Simulation summary

a-InGaZnO$_{4}$ obtained at a quenching rate of 270 K ps⁻¹, In atom (bonded to 6 O; 2.89 Å from the defect) at interstitial H (charge +1; as a hydroxyl; nearest metals Ga at 2.4 Å, Zn at 2.5 Å, Zn at 2.6 Å, In at 2.9 Å and Zn at 2.9 Å) by DFT (r2SCAN) (remark: such values missed their lab check, which had only other elements; a learned potential made the glass; includes a lasting rearrangement of the glass) → C_Q (e²qQ/h) of ¹¹⁵In 247 MHz, asymmetry parameter η of the electric field gradient tensor 0.05
alpha-cristobalite SiO$_{2}$ (101) surface, single silanol coverage 4.9 /nm², reaction O-SiMe2(NMe2)* + HCOOH → O-SiMe2(O2CH)* + HNMe2 (co-reactant's ligand exchange; following O-H* + SiMe2(NMe2)2 → O-SiMe2(NMe2)* + HNMe2; the grafted Si is bonded to one O of the surface), 1.63 nm² surface cell by ωB97M-V//r2SCAN+rVV10 (remark: r2SCAN+rVV10 missed its lab check on barriers; the saddle may be that of another motion) → forward reaction barrier from the adsorbed state 0.33 eV, energy of the transition state above the separated reactants 0.05 eV, activation energy of the reverse reaction starting from the adsorbed products 0.85 eV, overall reaction barrier, maximum energy rise from any state to a subsequent state, including product desorption 0.33 eV
H$_{2}$_ad → 2 H_ad on Ru(10$\bar{1}$5) by rev-vdW-DF2 (remark: not checked against measurements) → ΔE$_{r}$ (each adsorbed species calculated separately) -0.68 eV
monoclinic HfO2 in P21/c, vacancy of O, charge -1, spin 1/2, on the O site with 4 Hf at a mean 2.20 Å, about C1 symmetry, nucleus: O with 3 Hf at 2.02 to 2.10 Å, 2.08 Å from the atom with the most spin by PBEsol on HSE06 geometries → isotropic ¹⁷O HFCC -1.60 MHz, ¹⁷O axial hyperfine parameter b with A∥ = a + 2b -2.53 MHz, eQV_zz/h at the ¹⁷O nucleus 0.68 MHz, Voronoi spin population of the atom 0.045 electrons
otherwise H-saturated Si(001)(2×1), reaction SiHCl* → Si* + HCl(g) (elimination from an adsorbed fragment; the group's Cl leaves with one of its own H atoms) bridging the two atoms of one dimer (Si and Si), 2.36 nm² surface cell by HSE06-D3(BJ)//r2SCAN+rVV10 with a CCSD(T) cluster correction (remark: not checked against measurements) → E$_{rxn}$, adsorbed final state, no desorption 2.29 eV